DFT results

| Crystal | Symmetry | Method | Formation energy [eV per atom] |
|---|---|---|---|
| SrRh<sub>3</sub>Si<sub>2</sub> (strontium rhodium silicide) | Imma | r²SCAN | -0.95 |
| KAg<sub>3</sub>Te<sub>2</sub> (potassium silver telluride) | C2/m | r2SCAN+rVV10 | -0.44 |
| Y<sub>2</sub>AgSi (yttrium silver silicide) | Amm2 | r²SCAN | -0.58 |
| Hf-Ga compound HfGa | I4<sub>1</sub>/amd | r²SCAN | -0.60 |
| Fe-Pd-Pt compound FePdPt | C2/c | r²SCAN | -0.23 |
| La5Ir2 | C2/c | r²SCAN | -0.61 |
| Ba<sub>2</sub>NpO<sub>5</sub> (barium neptunium oxide) | C2/c | r2SCAN+U | -3.23 |
| Fe-Rh-Ir compound FeRh<sub>2</sub>Ir | Cmmm | r²SCAN | -0.12 |
| CsRbHgF6 | No. 156 | r²SCAN | -2.02 |
| La2Cu3Ga | Fmmm | r²SCAN | -0.31 |
| CsInCl2 | C2/m | r2SCAN+rVV10 | -1.64 |
| SrCuAtO6 | P312 | r2SCAN+U | -1.08 |